## HfO2, isolated sheet
optB88-vdW results
electron affinity χ: 3.20 eV

## GeSSe, sheet
r²SCAN results
remark: doubtful
electron affinity χ: 5.90 eV